DFT results

- cubic Fr₂LuAgBr₆ (Fm-3m), uniaxial ε_[110] = +1.5%, ε⊥ = 0: r2SCAN+D3(BJ)-ATM lowest zone-center optical phonon frequency (negative if imaginary) 22.35 cm-1, average high-frequency dielectric constant 3.442, n∞ (orientational average) 1.855